DFT results

When Ge2COS (Cc) is calculated with MS2, the electron band mass is 0.35 mₑ.
We ran DFT (PBE) on monoclinic Co5Sn4Zr18 (Pm, No. 6) and found that its formation enthalpy is -0.4 eV per atom.
We ran AM05 on orthorhombic O8W3 (Cmmm, No. 65) (+1.5% biaxial strain in the (001) plane) and found that its strain energy is 11.65 meV/atom and its avg. in-plane stress (+ = tension) is 10.24 GPa.
We ran DFT (r2SCAN) on tetragonal BrClF2Pb2 (P4mm, No. 99) and found that its average high-frequency dielectric constant is 4.431, its static refractive index n(0) averaged over directions is 2.105 and its double refraction (ne − no) is -0.178.
When rhombohedral Al2GaInS6 (R3, No. 146) is calculated with DFT (PBEsol), the mass per unit volume is 3.875 g cm⁻³, the mean nearest-neighbour distance is 2.401 Å, the a-axis lattice constant is 6.192 Å, the cell parameter along the c axis is 16.68 Å and the mean S-site bond distance (CN = 4) is 2.478 Å.
When monoclinic Br2NbSe2 (C2/m, No. 12) (+2.4% biaxial strain in the (001) plane) is calculated with PBE+D3(BJ) (remark: doubtful), the static relative permittivity is 9.
We ran DFT (PBEsol) on orthorhombic AsPRb2V (Immm, No. 71) and found that its mean atomic volume is 27 A^3/atom.
We ran HSE06@PBE on trigonal GaInP2 (P3m1, No. 156) and found that its calculated bandgap energy is 1.4 eV. Experimentally, GaInP2 (phase not stated) has a band gap of 1.83 eV (p-type).